DFT results

crystal & symmetry & method & average distance from Ba to its 2 nearest neighbors [Å] \\
\hline
AsBa$_{2}$SbZn & P2$_{1}$/m & hybrid DFT (HSE06) & 3.201 \\